Calculated properties

crystal  system  functional  remark  result
wurtzite Al0.67Sc0.33N alloyed with Y at 12.5% of the cation sites  stress-free, one quasi-random Al26Sc16Y6N48 cell, lowest unconstrained path found for polarization reversal in 48 formula units  r2SCAN+rVV10  not checked against measurements  activation barrier for ferroelectric switching 52.0 meV per formula unit
clean Si(001)-(2×1) under −1.5% biaxial strain  reaction Ge2H6(g) → GeH3* + GeH3* (dissociative adsorption; the two halves go to facing atoms of two dimer rows) at whichever two nearby dimer atoms give the lowest path (bare Si and bare Si), 2.29 nm² cell  r2SCAN+rVV10  -  difference in zero-point energy between the transition state and the adsorbed state 0.00 eV; difference in zero-point energy between the transition state and the separated reactants 0.01 eV; zero-point correction to E_ads before reaction 0.01 eV